DFT results

[GW (G0W0@LDA)] orthorhombic nitrosyl fluoride (space group P2₁2₁2₁, orthorhombic), at 1.5 GPa (remark: doubtful: the cells may differ in a second way, such as a distortion that only some of them made, so their differences needn't come from the stated change): theoretical energy band gap = 4.99 eV
[r²SCAN+rVV10] rhombohedral CoNi₂Cu₃Sn₆ (space group R3̄, rhombohedral): theoretical energy band gap = 0.00 eV
[DFT-HSE06] trigonal dimagnesium silicate (space group P3̄m1, trigonal), +1% biaxial strain parallel to (0001): theoretical energy band gap = 6.57 eV; vs experiment: unstrained Mg2SiO4 (forsterite, olivine, Pnma): band gap 8.8 eV (approximate)
[r²SCAN+D3(BJ)] trigonal CaBeZn₂S₄ (space group P3m1, trigonal): theoretical energy band gap = 2.78 eV